Crystal	Space group	Case	Method	Remark	Result
bare Mo(110)	-	N atom (bonded to 2 H and C, and to Mo of the surface) of intact adsorbed aniline, coverage 0.89 per nm²	PBEsol ΔSCF on r2SCAN+rVV10 geometries	not checked against measurements	core-level N 1s binding-energy shift (relative to N bonded to 2 H and C in gaseous aniline, after adding the adsorbate-free surface's work function) -0.05 eV
AlN	-	substitutional Si impurity at the Al site (Si_{Al}), charge +1, atom: N with 1 Si at 1.78 Å and 3 Al at 1.94 to 1.95 Å, 1.8 Å from the defect	PBEsol ΔSCF on r2SCAN geometries	such values missed their lab check	N 1s BE shift vs. pristine crystal 1.19 eV
clean TiN(100) surface	-	N atom (bonded to 2 C and Zr, and to Ti of the surface; one of 3 alike) of intact adsorbed Zr(NMe2)4, surface coverage 0.86 nm⁻²	PBEsol ΔSCF on r2SCAN+rVV10 geometries	not checked against measurements; the hole is probably overscreened in this small cell	N 1s binding energy shift relative to N bonded to 2 C and Zr in gas-phase Zr(NMe2)4, with the work function of the adsorbate-free surface added -0.94 eV
Si3N4 on polar-face GaN	-	N atom (bonded to 3 Si at 1.69 to 2.14 Å; 2.7 Å from the defect's centre; 3.4 Å into the amorphous Si3N4 from the interface at the Ga face (0001) of GaN) at an N vacancy (charge -1; 3.7 Å into the amorphous Si3N4 from the interface at the Ga face (0001) of GaN) in a stack	PBEsol ΔSCF on HSE06 geometries	atoms' shifts narrowly missed their lab check; one small model of the interface; includes a wider rearrangement of the stack; atoms move off their sites; not converged with the cell's size	N 1s binding energy shift with respect to the same atom without the defect -1.41 eV; N 1s chemical shift due to initial-state effects, relative to the same atom in the defect-free system -0.84 eV
(101) surface of α-cristobalite SiO2 with a single-silanol density of 4.9 nm⁻²	-	N atom (in F4H2NW; bonded to 2 H and W) of the adsorbed product of the step O-WF5* + NH3 → O-WF4(NH2)* + HF (earlier: WF6 binds at O-H and loses F as HF), surface coverage 0.61 nm⁻²	PBEsol ΔSCF on r2SCAN+rVV10 geometries	not checked against measurements; the product may have lower forms	N 1s core-level shift with respect to N bound to 3 H atoms in gaseous NH3 -0.89 eV
clean (111) surface of rhodium	-	N atom (in C6H18N3Sn; bonded to 2 C and Sn, and to Rh of the surface; one of 2 alike) of reacted Sn(NMe2)4 (split into C6H18N3Sn (on Rh) and C2H6N (on Rh)), surface coverage 1.01 nm⁻²	PBEsol ΔSCF on r2SCAN+rVV10 geometries	not checked against measurements; other products may be lower	N 1s core-level shift (CLS) from N bonded to 2 C and one Sn in the isolated Sn(NMe2)4 molecule, aligned to the vacuum level by adding the adsorbate-free slab's work function 0.25 eV
hydroxylated monoclinic HfO2(-111) surface (2.3 terminal OH/nm², 2.3 bridging OH/nm²)	-	N atom (in C2H6HfN; bonded to 2 C and Hf) of the adsorbed product of the step O-H* + (O)2Hf(NMe2)2* → (O)3Hf(NMe2)* + HNMe2 (earlier: Hf(NMe2)4 binds at O-H and loses NMe2 as HNMe2, then the grafted group loses NMe2 as HNMe2 to another O-H), surface coverage 0.76 nm⁻²	r2SCAN ΔSCF on r2SCAN+rVV10 geometries	not checked against measurements; the product may have lower forms	N 1s binding energy minus that of N bonded to 2 C and one Hf in Hf(NMe2)4 gas -0.49 eV; N 1s core-level shift in the initial-state approximation, referenced to N bonded to 2 C and Hf in gas-phase Hf[N(CH3)2]4 0.25 eV; core-hole screening contribution to the N 1s core-level shift with respect to N bound to 2 C and Hf in gas-phase TDMAH -0.74 eV
H-covered Si(100)-p(2×1) with all dimers doubly occupied (one H per dimer Si)	-	N atom (in C4H13N2Si; bonded to 2 C and Si; one of 2 alike) of the adsorbed product of the step Si-H* + SiH(NMe2)3 → Si-SiH(NMe2)2* + HNMe2, surface coverage 0.85 nm⁻²	r2SCAN ΔSCF on r2SCAN+rVV10 geometries	not checked against measurements; the product may have lower forms	N 1s core-level shift relative to N bonded to 2 C and Si in gas-phase SiH(NMe2)3 -0.85 eV; initial-state contribution to the N 1s core-level shift relative to N bonded to 2 C and Si in gas-phase SiH(NMe2)3 0.71 eV; final-state (screening) part of the N 1s shift (relative to N bonded to 2 C and Si in gaseous SiH(NMe2)3) -1.56 eV
SiO2 on the polar faces of GaN	-	N atom (bonded to 4 Ga at 1.89 to 2.17 Å; 1.9 Å from the defect's centre; 1.2 Å into the GaN from the interface at the Ga face (0001) of GaN) at a Ga dangling bond (backed by three N) (charge +1; 1.1 Å into the GaN from the interface at the Ga face (0001) of GaN) in a stack	HSE06 ΔSCF	atoms' shifts narrowly missed their lab check; one small model of the interface	ΔBE(N 1s) vs. the interior average of defect-free GaN 1.11 eV
clean (0001)-oriented α-Al2O3 surface	-	N atom (bonded to 2 H and C, and to Al of the surface) of intact adsorbed aniline, surface coverage 0.73 nm⁻²	PBEsol ΔSCF on r2SCAN+rVV10 geometries	not checked against measurements	ΔBE(N 1s) vs. N bonded to 2 H and C in C6H5NH2(g) 1.64 eV
clean (110) surface of tungsten	-	N atom (bonded to 2 C, and to W of the surface) of intact adsorbed pyridine, surface coverage 0.88 nm⁻²	RPBE ΔSCF on r2SCAN+rVV10 geometries	not checked against measurements	core-level N 1s binding-energy shift (relative to N bonded to 2 C in gaseous pyridine, after adding the adsorbate-free surface's work function) -1.77 eV
GaN	-	substitutional Si impurity at the N site (Si_{N}), charge -1, atom: N with 4 Ga at 1.91 to 1.97 Å, 3.3 Å from the defect	PBEsol ΔSCF on r2SCAN geometries	such values missed their lab check	N 1s BE shift vs. pristine crystal -0.55 eV
beta-Ga2O3	C2/m, No. 12	substitutional N impurity at the O site neighboring a substitutional C impurity at the O site (N_{O}–C_{O}), charge +1, on the O site with 3 Ga at 1.84 to 1.94 Å, atom: N with 1 C at 1.30 Å and 2 Ga at 1.93 to 2.08 Å, part of the defect	HSE06 ΔSCF on r2SCAN geometries	such values missed their lab check	N 1s binding energy minus that of nitrogen substituting for oxygen in charge state -1 2.84 eV
β-Si3N4	P63/m, No. 176	H at an interstitial site neighboring a substitutional Ti impurity at the Si site (H_{i}–Ti_{Si}), charge -1, atom: N with 2 Si at 1.65 to 1.69 Å and 1 Ti at 1.91 Å, 1.9 Å from the defect	r2SCAN ΔSCF	such values missed their lab check	N 1s core-level shift relative to the same site in the perfect crystal -1.81 eV; N 1s BE shift referenced to the mean over N sites in the pristine host -1.71 eV; initial-state term of ΔEB(N 1s) (defective minus perfect crystal, same site) -1.46 eV; final-state contribution to the N 1s core-level shift relative to the same site in the perfect crystal -0.35 eV
Si2N2O	Cmc21	vacancy of N, charge -1, atom: N with 3 Si at 1.70 to 1.93 Å, 2.8 Å from the defect	HSE06 ΔSCF on r2SCAN geometries	such values missed their lab check	N 1s BE shift vs. pristine crystal -1.57 eV
bare C54-TiSi2(001)	-	N atom (in C2H6N; bonded to 2 C, and to Ti of the surface; one of 2 alike) of reacted Sn(NMe2)4 (split into C2H6NSn (on Si and Ti), 2 × C2H6N (on Ti) and C2H6N (on Si)), coverage 0.64 per nm²	PBEsol ΔSCF on r2SCAN+rVV10 geometries	not checked against measurements; the thin slab distorts; the surface is metastable, as it has a lower form; other products may be lower	N 1s core-level shift (CLS) from N bonded to 2 C and one Sn in the isolated Sn(NMe2)4 molecule, aligned to the vacuum level by adding the adsorbate-free slab's work function -1.65 eV
bare amorphous InGaZnO4	-	N atom (bonded to 2 C, and to Zn of the surface) of intact adsorbed pyridine, coverage 0.86 per nm²	PBEsol ΔSCF on r2SCAN+rVV10 geometries	not checked against measurements; one small patch, and a learned potential made the glass	core-level N 1s binding-energy shift (relative to N bonded to 2 C in gaseous pyridine) 1.36 eV
Si4O5N2 film on the Si(001) substrate	-	N atom (bonded to 4 Si at 1.79 to 2.02 Å; 5.9 Å from the defect's centre; 1.7 Å into the amorphous Si4O5N2 from the interface) at a Si vacancy (charge 0; 1.8 Å into the Si from the interface) in a stack	HSE06 ΔSCF	atoms' shifts narrowly missed their lab check; one small model of the interface; atoms move off their sites; not converged with the cell's size	N 1s core-electron binding energy shift (ΔCEBE), zeroed at the interior average of the amorphous Si4O5N2 film without the defect 0.85 eV
Si3N4 on polar-face Al0.25Ga0.75N	-	N atom (bonded to 1 H at 1.02 Å, 1 Al at 1.92 Å and 2 Ga at 1.94 to 1.97 Å; 3.5 Å from the defect's centre; 0.8 Å into the Al0.25Ga0.75N from the interface at the N face (000-1) of Al0.25Ga0.75N) at an N vacancy (charge +3; 2.3 Å into the amorphous Si3N4 from the interface at the N face (000-1) of Al0.25Ga0.75N) in a stack	HSE06 ΔSCF	atoms' shifts narrowly missed their lab check; one small model of the interface; includes a wider rearrangement of the stack	ΔBE(N 1s) vs. the interior average of defect-free Al0.25Ga0.75N 1.71 eV
clean (111) surface of iridium	-	N atom (bonded to 2 C, and to Ir of the surface) of intact adsorbed pyridine, surface coverage 0.98 nm⁻²	PBEsol ΔSCF on r2SCAN+rVV10 geometries	not checked against measurements	core-level N 1s binding-energy shift (relative to N bonded to 2 C in gaseous pyridine, after adding the adsorbate-free surface's work function) -1.13 eV
zincblende BN	-	N antisite on the B site (N_{B}), charge 0, atom: N with 3 B at 1.46 Å, 2.3 Å from the defect	HSE06 ΔSCF on r2SCAN geometries	such values missed their lab check	N 1s BE shift vs. pristine crystal -2.76 eV
clean CoSi2(111) with the surface stacking sequence Si/Co/Si	-	N atom (in C2CoNO3; bonded to O and Co) of reacted Co(CO)3(NO) (split into C2CoNO3 (on Co and Si) and CO (on Co)), surface coverage 0.91 nm⁻²	PBEsol ΔSCF on r2SCAN+rVV10 geometries	not checked against measurements; other products may be lower	XPS chemical shift of N 1s vs. N bonded to O and Co in the free Co(CO)3(NO) molecule, corrected by adding the adsorbate-free surface's work function -2.84 eV
clean NiAl(110) surface	-	N atom (bonded to 2 H and N) of intact adsorbed N2H4, surface coverage 1.08 nm⁻²	PBEsol ΔSCF on r2SCAN+rVV10 geometries	not checked against measurements	N 1s core-level shift relative to N bonded to 2 H and one N in gas-phase N2H4 after adding the work function of the adsorbate-free surface -1.45 eV
amorphous HfO2 and amorphous SiO2 between TiN(001) electrodes with 1.7 more O per nm²	-	N atom (bonded to 1 Ti at 1.91 Å and 2 Hf at 1.96 to 2.07 Å; 0.1 Å from the defect's centre; 2.0 Å into the amorphous HfO2 from the electrode's outer plane) at an O vacancy (2.1 Å into the amorphous HfO2 from the electrode's outer plane) in a stack	PBEsol ΔSCF on r2SCAN geometries	atoms' shifts narrowly missed their lab check; one small model of the interface; includes a wider rearrangement of the stack; atoms move off their sites	N 1s binding energy shift with respect to the same atom without the defect -0.89 eV; N 1s chemical shift due to initial-state effects, relative to the same atom in the defect-free system -1.30 eV; contribution of final-state screening to the nitrogen 1s XPS shift compared with the same atom without the defect 0.41 eV
clean NiSi(010) (Pnma setting, b the shortest axis)	-	N atom (bonded to N, and to Ni of the surface) of intact adsorbed N2, surface coverage 0.89 nm⁻²	PBEsol ΔSCF on r2SCAN+rVV10 geometries	not checked against measurements; the thin slab distorts; the surface is metastable, as it has a lower form	N 1s BE shift vs. N bound to N in N2(g), with the adsorbate-free surface's work function added -4.51 eV
clean (0001) surface of ruthenium	-	N atom (in C2H6N; bonded to 2 C, and to 2 Ru of the surface) of the adsorbed product of the step SiMe3* → SiMe2* + Me* (earlier: SiMe3(NMe2) dissociates at its bond to NMe2), surface coverage 0.99 nm⁻²	r2SCAN ΔSCF on r2SCAN+rVV10 geometries	not checked against measurements; the product may have lower forms	N 1s BE shift from N attached to 2 C and one Si in TMSDMA vapor, after addition of the adsorbate-free substrate's work function -0.24 eV; N 1s core-electron binding-energy shift excluding final-state screening, relative to N coordinated by 2 C and Si in gas-phase SiMe₃(NMe₂), once the work function of the surface without adsorbates is added 3.01 eV; final-state contribution to the N 1s core-level shift relative to N bonded to 2 C and Si in gas-phase SiMe3(NMe2) (work function of the adsorbate-free surface added) -3.25 eV
bare Ge(100), with buckled dimers (p(2×2))	-	N atom (in C9H24HfN3; bonded to 2 C and Hf, and to Ge of the surface; one of 2 alike) of the adsorbed product of the step Hf(NEtMe)4 → Hf(NEtMe)3* + NEtMe*, coverage 0.78 per nm²	PBEsol ΔSCF on r2SCAN+rVV10 geometries	not checked against measurements; the product may have lower forms	XPS chemical shift of N 1s referenced to N bonded to 2 C and one Hf in TEMAHf vapor 0.76 eV
cubic Sc2O3	-	O vacancy neighboring a substitutional N impurity at the O site (V_{O}–N_{O}), charge +1, atom: N with 4 Sc at 1.99 to 2.29 Å, part of the defect	HSE06 ΔSCF on r2SCAN geometries	such values missed their lab check	N 1s binding energy minus that of nitrogen substituting for oxygen in charge state -1 0.85 eV
clean RuAl(110) surface	-	N atom (in C4H12N2Si; bonded to 2 C and Si, and to Al of the surface) of reacted SiH2(NMe2)2 (split into C4H12N2Si (on Al and Ru) and 2 × H (on Ru)), surface coverage 1.00 nm⁻²	r2SCAN ΔSCF on r2SCAN+rVV10 geometries	not checked against measurements; other products may be lower	core-level N 1s binding-energy shift (relative to N bonded to 2 C and Si in gaseous SiH2(NMe2)2, after adding the adsorbate-free surface's work function) -0.62 eV; initial-state part of the N 1s shift (relative to N bonded to 2 C and Si in gaseous SiH2(NMe2)2, after adding the adsorbate-free surface's work function) 1.88 eV; final-state (screening) part of the N 1s shift (relative to N bonded to 2 C and Si in gaseous SiH2(NMe2)2, after adding the adsorbate-free surface's work function) -2.50 eV